Calculated properties

According to r²SCAN, an H atom in an interstitial position near the boundary between monoclinic ZrO2(001) and amorphous SiO2 (6.3 Å from interface 1 in a-SiO2, bonded to 1 O for q = +1 and to 1 Si for q = -1) (remark: one site in one model; shallow levels aren't counted; its depth differs with its charge) has a lowest-energy charge state with the Fermi level at the valence-band maximum of monoclinic ZrO2 of 1 e and a stable q for EF = CBM of monoclinic ZrO2 of -1 e.